| crystal | system | functional | remark | 298 K reaction enthalpy [eV] |
|---|---|---|---|---|
| reaction W((CH3)3CN)2(N(CH3)2)2(g) + 2 NH3(g) → W(s) + 3 HN(CH3)2(g) + 3 CH3NCH2(g) | - | ωB97M-V with measured sublimation enthalpies | this method missed its lab check | 4.16 |
| the reaction Ni(acac)2(g) + 6 (CH3)2NNH2(g) → Ni(s) + 3 C2H2(g) + 12 HCN(g) + 4 CO(g) + 22 H2(g) | acac: acetylacetonate | ωB97M(2) with measured sublimation enthalpies | the same calculation in ωB97M-V missed its lab check | 23.04 |